Simulation summary

At the PBEsol level, Mn6N (space group P-31m) shows a heat of formation of -0.2 eV atom⁻¹.
According to PBEsol, PdRb₂TeSe (space group Imm2) has a heat of formation of -0.8 eV atom⁻¹.
According to r²SCAN+rVV10, AlZn₂Pt (space group Pmmn) has a heat of formation of -0.5 eV atom⁻¹.
At the PBEsol level, Al₂GaBP₄ (space group P3m1) shows a heat of formation of -0.3 eV atom⁻¹.
At the LDA level, AgCuMo₈ (space group P-1) (remark: doubtful: it includes the strain energy of another functional's geometry) shows a heat of formation of 0.3 eV atom⁻¹.
According to HSE06, Zn₃Cu₂Rh (space group P4/mmm) (remark: doubtful: it includes the strain energy of another functional's geometry) has a heat of formation of -0.3 eV atom⁻¹.
According to PBEsol, ordered Mg₀.₄Cd₀.₂Zn₀.₄S (space group I-4m2) has a heat of formation of -1.0 eV atom⁻¹.
At the HSE06 level, Ti2TaAl3 (space group Cmmm) shows a heat of formation of -0.4 eV atom⁻¹.